Calculated properties

1. Hf2TiNbN4 (Pmn2_1): optB88-vdW (remark: doubtful: it includes the strain energy of another functional's geometry) formation energy from the elements -1.91 eV/atom
2. Au2In2SnSb (P-4m2): DFT (PBE) (remark: doubtful: it includes the strain energy of another functional's geometry) formation energy from the elements -0.13 eV/atom
3. Rb2PbSeSO6 (R-3m), fixed Rb2CdSeSO6 cell: DFT (r2SCAN) computed E_gap 3.96 eV
4. RhAuPb4 (I422), +0.8% uniaxial strain along [110]: DFT (PBEsol) average volume per atom 23.4 A^3/atom